r2SCAN gives tetragonal Ru2GeSn(110) (space group P4/mmm) (8.7 Å slab) a surface energy of 1.18 J/m².

PBEsol gives the (100) surface of Sc3Se2S (space group Immm) (5.6 Å film) a surface energy of 1.00 J/m².

r2SCAN predicts that hexagonal BaPdP(11-20) (space group P6_3/mmc) (8.3 Å slab) has a surface energy of 0.89 J/m².

vdW-DF2 predicts that NaInSi2O6 pyroxene(001) (7.7 Å slab) (remark: doubtful: it includes the strain energy of another functional's geometry) has a surface energy of 1.35 J/m².

HISS predicts that tetragonal Ag4Cu3(100) (space group I4mm) (4.2 Å slab) (remark: doubtful: it includes the strain energy of another functional's geometry) has a surface energy of 1.08 J/m².

HSEsol gives the (100) surface of CaMgCu (space group Pbcm) (11.4 Å film) (remark: doubtful: it includes the strain energy of another functional's geometry) a surface energy of 0.67 J/m².

PBEsol predicts that hexagonal Co2Pd(10-10) (space group P-62m) (3.9 Å slab) has a surface energy of 2.38 J/m².

HSE06 gives trigonal La3GeS2(11-20) (space group P-3m1) (8.5 Å slab) (remark: doubtful: it includes the strain energy of another functional's geometry) a surface energy of 1.06 J/m².

r2SCAN+rVV10 predicts that rhombohedral CaTiO3(10-11) (space group R-3) (4.4 Å slab) has a surface energy of 1.18 J/m².

r2SCAN+rVV10 predicts that tetragonal TaCo4Al3(100) (space group I4/mmm) (8.2 Å slab) (remark: doubtful: it includes the strain energy of another functional's geometry) has a surface energy of 2.66 J/m².

PBEsol gives MgGeO3 ilmenite(10-11) (12.3 Å slab) a surface energy of 1.70 J/m².

r2SCAN gives D023 MgAg3(100) (space group I4/mmm) (8.1 Å slab) a surface energy of 1.03 J/m².

r2SCAN+D3(BJ) gives trigonal In2AlN3(10-10) (space group P-3m1) (5.4 Å slab) a surface energy of 2.51 J/m².

PBEsol gives monoclinic Fe8Al2Si(100) (space group C2/m) (15.0 Å slab) a surface energy of 2.68 J/m².

PBEsol gives alpha-LiBi(110) (7.1 Å slab) (remark: doubtful) a surface energy of 0.49 J/m².

PET-OMAD-S (machine-learned potential) predicts that hexagonal WRh3(10-10) (space group P6_3/mmc) (4.7 Å slab) has a surface energy of 2.53 J/m².

SevenNet-l3i5 (machine-learned potential) predicts that rhombohedral Ba2AuN(11-20) (space group R3m) (4.0 Å slab) has a surface energy of 0.24 J/m².

SG4 gives tetragonal Pd5Zn4Al(101) (space group P4/mmm) (9.0 Å slab) (remark: doubtful: it includes the strain energy of another functional's geometry) a surface energy of 1.87 J/m².

optB86b-vdW gives tetragonal HfGeO4(100) (space group I4_1/amd) (10.0 Å slab) (remark: doubtful: it includes the strain energy of another functional's geometry) a surface energy of 1.06 J/m².

HSE06 predicts that trigonal CoNiCu2(11-20) (space group P3m1) (7.4 Å slab) (remark: doubtful: it includes the strain energy of another functional's geometry) has a surface energy of 1.50 J/m².

MACE-MPA-0 (machine-learned potential) gives the (11-20) surface of PtCu3 (space group R-3m) (5.3 Å film) a surface energy of 1.62 J/m².

MACE-MPA-0 (machine-learned potential) predicts that tetragonal ZrTiO4(110) (space group I4_1md) (4.7 Å slab) has a surface energy of 0.69 J/m².

PBEsol gives tetragonal V2MoPd(110) (space group P4/mmm) (6.5 Å slab) a surface energy of 2.45 J/m².

optB88-vdW gives orthorhombic Mg2HgS3(010) (space group Fdd2) (18.2 Å slab) (remark: doubtful: it includes the strain energy of another functional's geometry) a surface energy of 0.57 J/m².

PBEsol+U gives rhombohedral CaPuO4(11-20) (space group R-3m) (5.8 Å slab) (remark: doubtful: it includes the strain energy of another functional's geometry) a surface energy of 0.83 J/m².

HSE06 predicts that trigonal IrCo3Ni2(11-20) (space group P3m1) (6.4 Å slab) (remark: doubtful: it includes the strain energy of another functional's geometry) has a surface energy of 1.90 J/m².

LDA gives the (100) surface of BeZnGe2As4 (space group I-4) (13.8 Å film) (remark: doubtful: it includes the strain energy of another functional's geometry) a surface energy of 1.11 J/m².

PBEsol predicts that tetragonal CoPdNi2(110) (space group P4/mmm) (9.1 Å slab) has a surface energy of 2.32 J/m².

optB88-vdW predicts that rhombohedral Sc4Ir2Rh(0001) (space group R-3m) (7.3 Å slab) (remark: doubtful: it includes the strain energy of another functional's geometry) has a surface energy of 1.38 J/m².

PET-OMat-S (machine-learned potential) predicts that monoclinic RbVCl6(010) (space group C2/m) (13.8 Å slab) has a surface energy of 0.02 J/m².

PET-MAD-S 1.6 (machine-learned potential) gives tetragonal Zr5Zn4Ga(110) (space group P4/mmm) (8.7 Å slab) a surface energy of 1.81 J/m².

r2SCAN predicts that orthorhombic GdF3(010) (space group Pnma) (10.4 Å slab) has a surface energy of 0.66 J/m².